crystal & space group & theory & ΔEf [eV atom⁻¹] \\
\hline
monoclinic Cs2MgCrCl6 & C2/m, no. 12 & r²SCAN+rVV10 & -2.11 \\
rhombohedral AlP3O9 & R32, no. 155 & r²SCAN & -2.55 \\
orthorhombic BaCu2S2 & - & HSEsol & -1.19 \\
Ba7Al13 & P-3m1 & r²SCAN & -0.27 \\